According to BLYP+D3, ordered Cd$_{0.5}$Hg$_{0.5}$Cl$_{2}$ (space group C2/m, monoclinic) (remark: doubtful) has a directionally averaged hole effective mass (harmonic mean) of 1.272 m0.
According to PET-OMAD-S (machine-learned potential), BaSrTi2O6 (space group P4mm) (+1.2% uniaxial strain along [100]) has an atomic volume of 12.3 Å³ per atom.
At the r2SCAN level, HfO$_{2}$ (hafnia) (space group Pa$\bar{3}$, cubic) shows a mass density of 10.18 g/cm^3, an average nearest-neighbor distance of 2.106 Å, a lattice constant a of 5.160 Å and a mean bond length between the Hf site and its 6 nearest neighbours of 2.106 Å. Experimentally, HfO2 (phase not stated) has a density of 10.108 g/cm³ (X-ray diffraction).
At the PBE+SOC level, a two-dimensional structure of SnSSe shows a directionally averaged hole effective mass (harmonic mean) of 0.321 m0.
According to LDA, NbSeTe (space group P$\bar{3}$m1, trigonal) has a N(E) within ~0.2 eV of E$_{F}$ of 1.004 states/eV per atom.
At the PBEsol level, Ni$_{2}$MnGa (space group I4/mmm, tetragonal) shows an atomic volume of 11.6 Å³ per atom.
At the r2SCAN level, ordered FeGe$_{0.25}$Si$_{0.75}$ (space group R3, rhombohedral) (+3% biaxial strain parallel to (0001)) (remark: doubtful: it includes the strain energy of another functional's geometry) shows an elastic strain energy of 32.92 meV per atom.
According to rev-vdW-DF2, GaAlB2P4 (space group Imm2) has a mass density of 2.501 g/cm^3, an average nearest-neighbor distance of 2.097 Å, a lattice constant a of 3.634 Å, a lattice parameter b of 14.05 Å, a cell length c of 6.297 Å and a mean bond length between the P site and its 3 nearest neighbours of 2.099 Å.
At the MACE-MPA-0+D3(BJ) (machine-learned potential) level, ordered GaP$_{0.4}$As$_{0.4}$Sb$_{0.2}$ (space group R3m, rhombohedral) shows a B$_{0}$ of 72 GPa.
At the PBE level, ZrTa$_{3}$Ge$_{4}$ (space group Pmm2, orthorhombic) (lattice fixed to that of ZrTa$_{3}$Si$_{4}$) shows a N(E) within ~0.2 eV of E$_{F}$ of 0.479 states/eV per atom.
According to PBE+U, EuNb₂O₉Sb₂ (space group #36) has a max. atomic spin moment m$_{s}$ of 6.690 μ_B.
According to PBEsol, ordered Mg$_{0.5}$Zn$_{0.5}$WO$_{4}$ (space group P2, monoclinic) (uniaxial strain ε = -1.2% along [001]) has a lattice constant a of 4.702 Å, a lattice parameter b of 5.719 Å, a cell length c of 4.871 Å, a mass density of 7.420 g/cm^3, an average nearest-neighbor distance of 1.878 Å and a shortest bond length from Zn to its first coordination sphere of 2.022 Å.